Within VASP (HSE06, coarse mesh), In4AsP3 at +1.8% strain is found to have a log10 of the direct eeh Auger coefficient of -30.23 cm⁶/s and a height of the lowest side valley (X or L) of 0.897 eV. the AlIn<sub>3</sub>Sb<sub>4</sub> structure under an imposed strain of +1.6% was studied in golden rule with model ε(q) on k·p from HSE with spin-orbit coupling, exact exchange interpolated by composition, where its log10 of the direct eeh Auger coefficient equals -28.86 cm⁶/s. Within golden rule with model ε(q) on k·p from HSE with spin-orbit coupling, exact exchange interpolated by composition, the GaIn<sub>3</sub>Sb<sub>4</sub> structure under an imposed strain of −1.4% is found to have a log10 of the direct eeh Auger coefficient of -26.59 cm⁶/s and a log10 of the direct hhe Auger coefficient of -26.26 cm⁶/s. GaSb at +1.4% strain was studied in VASP (HSE06, coarse mesh), where its log10 of the direct eeh Auger coefficient equals -28.55 cm⁶/s, its log10 of the direct hhe Auger coefficient equals -28.43 cm⁶/s and its height of the lowest side valley (X or L) equals 0.264 eV. Ga<sub>2</sub>In<sub>2</sub>As<sub>3</sub>P was studied in golden rule with model ε(q) on k·p from HSE with spin-orbit coupling, exact exchange interpolated by composition, where its log10 of the direct eeh Auger coefficient equals -29.28 cm⁶/s. Within golden rule with model ε(q) on k·p from HSE with spin-orbit coupling, exact exchange interpolated by composition, the Ga<sub>3</sub>InAs<sub>4</sub> structure under an imposed strain of +1.8% is found to have a log10 of the direct eeh Auger coefficient of -30.12 cm⁶/s. Within VASP (mBJ), the GaInSb<sub>2</sub> structure under an imposed strain of −2% is found to have a log10 of the direct eeh Auger coefficient of -26.62 cm⁶/s, a log10 of the direct hhe Auger coefficient of -25.94 cm⁶/s and a height of the lowest side valley (X or L) of 0.247 eV. the GaIn<sub>3</sub>As<sub>4</sub> structure under an imposed strain of −1.5% was studied in golden rule with model ε(q) on k·p from HSE with spin-orbit coupling, exact exchange interpolated by composition, where its log10 of the direct eeh Auger coefficient equals -28.33 cm⁶/s. Within golden rule with model ε(q) on k·p from HSE with spin-orbit coupling, exact exchange interpolated by composition, In2AsP is found to have a log10 of the direct eeh Auger coefficient of -29.85 cm⁶/s. GaInAs<sub>2</sub> was studied in VASP (mBJ), where its log10 of the direct eeh Auger coefficient equals -29.43 cm⁶/s, its log10 of the direct hhe Auger coefficient equals -28.10 cm⁶/s and its height of the lowest side valley (X or L) equals 0.524 eV.